Computed values

Calculations on an O atom (bonded to 3 Al at 1.78 to 1.93 Å; 3.0 Å from the defect's centre; 5.3 Å into the amorphous Al2O3 from the interface at the Ga face (0001) of Al0.25Ga0.75N) at an O vacancy (charge +1; spin moment 1 μB; 4.8 Å into the amorphous Al2O3 from the interface at the Ga face (0001) of Al0.25Ga0.75N) in a stack of Al2O3 layer on the (0001) surface of Al0.25Ga0.75N with PBEsol ΔSCF on HSE06 geometries (remark: atoms' shifts narrowly missed their lab check; one small model of the interface; the glass has partly ordered; the mean of any spin-split line; atoms move off their sites) yield an O 1s binding energy shift relative to the average inside the defect-free amorphous Al2O3 of 0.55 eV.
Calculations on gaseous IrH2F2⁻ (singlet, anion of: difluorodihydridoiridium) with ωB97X-D3(BJ) yield an Ir–H distance (center to ligand) of 1.535 Å, an Ir–F distance (center to ligand) of 2.026 Å, a θ(F–Ir–F) of 165 degrees, a smallest ∠(F–Ir–H) of 94 degrees, a largest fluorine–iridium–hydrogen bond angle of 96 degrees and a θ(H–Ir–H) of 88 degrees.
Calculations on O⁻ formation from gas-phase SrO by electron attachment with loss of atomic Sr with B2GP-PLYP-D3(BJ)//ωB97X-D3(BJ) (remark: not checked against measurements) yield a thermochemical threshold Eth(0 K) of 2.85 eV.
With rev-vdW-DF2, we obtain for a single Ag adatom on bare TiN(111), ending in Ti (remark: the program warned about an electronic state) a nearest-neighbor Ti distance at the lowest-energy site of 2.75 Å, an adatom height at the lowest-energy site, relative to the outermost atom of the clean surface of 2.13 Å, a net Bader charge at the lowest-energy adsorption site of -0.63 e and a magnitude of the adatom's Hirshfeld magnetic moment (spin only) at the lowest-energy site of 0.08 Bohr magnetons.
Calculations on a vacancy of O next to a vacancy of O in cubic Y2O3 (Ia-3) (charge +1, spin 1/2, about C2 symmetry, nucleus: Y with 5 O at 2.21 to 2.29 Å, 4.15 Å from the atom with the most spin, mean of 2 alike) with DD-PBE0 on HSE06 geometries (remark: hardly checked against measurements for such a metal; the orbital term is left out, and may be large; the isotropic part lacks core polarization) yield an isotropic HFCC of ⁸⁹Y of -18.4 MHz and an A_dip(⁸⁹Y) (A∥ = A_iso + 2A_dip) of -3.01 MHz.
With DFT-r2SCAN, we obtain for a Ga atom (bonded to 4 O; 2.60 Å from the defect) at interstitial H (charge -1; as H on metal; nearest metals In at 1.7 Å, Ga at 2.5 Å, Ga at 2.6 Å, Zn at 3.2 Å and Ga at 3.3 Å) in amorphous indium gallium zinc oxide with an atomic ratio of In:Ga:Zn = 2:2:1 (remark: such values missed their lab check; a learned potential made the glass; usually not the lowest form at this charge; includes a lasting rearrangement of the glass) a ⁷¹Ga quadrupolar coupling constant C_Q of 17.3 MHz and a quadrupolar asymmetry parameter ηQ of 0.65.
Calculations on an O vacancy near the SiO2/Si0.75Ge0.25(110) interface, Si0.75Ge0.25 coherently strained to Si (site in the amorphous SiO2 film, 5.5 Å off interface 2, CN = 2 (Si)) with DFT-HSE06 (remark: one site in one model; this method missed its lab check) yield an a_iso (29Si, atom with the most spin, q = +1) of -1138.3 MHz.
Calculations on (dimethylamino)trimethylsilane adsorbed on Si0.5Ge0.5(100), with OH on each dimer's Si and H on its Ge, on alternate sides of the row (supercell area of 1.22 nm²) with HSE06-D3(BJ)//r²SCAN+rVV10 (remark: not checked against measurements; one random arrangement of the alloy) yield an adsorption energy for molecular (undissociated) adsorption, negative if favourable of -0.90 eV.
With HSE06-D3//r²SCAN+rVV10, we obtain for SiCl4 adsorbed on GaN(10-10), with one NH2 on each top Ga and one H on each top N (coverage 1.01 per nm², reacted: split into SiNH2Cl3 (with NH2 from the surface, unbound) and Cl (on Ga), 1 Si-Cl bond opened) (remark: not checked against measurements; other products may be lower) an adsorption energy of the reacted state relative to the gas-phase molecule (negative if exothermic) of -1.66 eV.
With DFT-PBEsol, we obtain for Sb on Mg's site in MgO (Fm-3m) (charge +1) an isotropic on-site force constant of Sb of 18.0 eV/Å².
With r²SCAN+rVV10, we obtain for the band of the bend of OH bonded to Si (2 modes per cell) at the reacting site after the step O-H* + SiMe3(NMe2) → O-SiMe3* + HNMe2 on 4H-SiC(0001) surface with each topmost Si atom terminated by one OH group (simulation cell of 1.0 nm²) (remark: not checked against measurements; an idealized termination; the product may have lower forms) a surface-normal component of the infrared intensity per cell of 38 km/mol.
With HSE06 on r²SCAN geometries, we obtain for an O atom (bonded to 2 In and 1 Ga; 3.37 Å from the defect) at interstitial H (charge -1; as a hydroxyl; nearest metals Ga at 2.3 Å, Ga at 2.6 Å, In at 2.9 Å, Ga at 2.9 Å and Zn at 3.0 Å) in amorphous InGaZnO4 cooled from the melt at 270 K/ps (remark: such values missed their lab check; a learned potential made the glass; metals trap two of the electrons, and in HSE06 such forms are almost never as stable as charge +1; includes a lasting rearrangement of the glass) a ¹⁷O QCC (C_Q) of 3.80 MHz.
Calculations on gaseous ZrEtCl (name: chloro(ethyl)zirconium) with ωB97X-D3(BJ) (remark: a ground state's spin is unsure) yield a Hirshfeld charge of the zirconium atom of 0.41 e, a Hirshfeld charge on the ethyl group of -0.15 e, a Hirshfeld charge of the chlorine atom of -0.26 e, a Hirshfeld spin population ρ_spin(Zr) of 1.83, an ethyl group Hirshfeld spin population of 0.14 and a Hirshfeld spin population ρ_spin(Cl) of 0.04.
Calculations on a Zn atom (neighbours O at 1.94, 2.01, 2.03 and 2.14 Å; nearest metal In at 2.71 Å; 2.43 Å from the defect) at an O vacancy holding one H (charge 0; as H on metal; the missing O was bonded to 2 In, 1 Ga and 1 Zn; nearest metals Ga at 2.0 Å, In at 2.1 Å, In at 2.2 Å, Zn at 2.4 Å and In at 3.4 Å) in amorphous In-Ga-Zn oxide (In:Ga:Zn = 5:1:3) with LAK on r²SCAN geometries (remark: not checked against measurements; a learned potential made the glass; the isotropic part lacks core polarization; this form is never the stable one in HSE06) yield an isotropic ⁶⁷Zn hyperfine coupling constant of 43.8 MHz, a zinc-67 principal hyperfine parameter A of smallest magnitude of 34.6 MHz, a ⁶⁷Zn HFC tensor principal value of intermediate magnitude of 36.6 MHz and a ⁶⁷Zn HFC tensor principal value of greatest magnitude of 60.3 MHz.
Calculations on the reaction Hf(OtBu)4 → C16H35HfO4* + H* (by C-H scission; Hf(OtBu)4 = tetrakis(tert-butoxo)hafnium) on clean molybdenum (110) surface (supercell area 1.54 nm², p_gas = 10 Pa) with transition-state theory on rev-vdW-DF2//r²SCAN+rVV10 (remark: this method missed its lab check on sticking probabilities; with estimated vibrations) yield a log10 of the net turnover frequency in s⁻¹ at 150 °C, neglecting competing reactions of 4.1, a log10 of the net turnover frequency in s⁻¹ at 250 °C, neglecting competing reactions of 4.0, a log10 of the net turnover frequency in s⁻¹ at 350 °C, neglecting competing reactions of 4.0 and a log10 of the net turnover frequency in s⁻¹ at 450 °C, neglecting competing reactions of 4.0.
Calculations on the CH2CHCH2* + O* → CH2CCH2* + OH* step on the (111) surface of Cu with RPBE//rev-vdW-DF2 yield an activation energy Ea (reference: reactants adsorbed separately) of 1.17 eV.